Simulation summary

wurtzite GaN (P63mc), Cd on Ga's site next to Sc on Ga's site, charge -1 by r2SCAN (remark: such values missed their lab check, which had only other elements) => initial-state Ga 2p binding-energy shift from the perfect crystal (one atom 2.8 Å from the defect's centre) -0.53 eV, initial-state Ga 2p binding-energy shift from the perfect crystal (one atom 3.6 Å from the defect's centre) -0.48 eV, initial-state Ga 2p binding-energy shift from the perfect crystal (one atom 4.0 Å from the defect's centre) -0.27 eV, initial-state Ga 2p binding-energy shift from the perfect crystal (one atom 4.1 Å from the defect's centre) -0.46 eV, initial-state Ga 2p binding-energy shift from the perfect crystal (one atom 4.6 Å from the defect's centre, the lower in value of 2 sorts there) -0.44 eV, initial-state Ga 2p binding-energy shift from the perfect crystal (mean over 2 atoms 4.6 Å from the defect's centre, the higher in value of 2 sorts there) -0.25 eV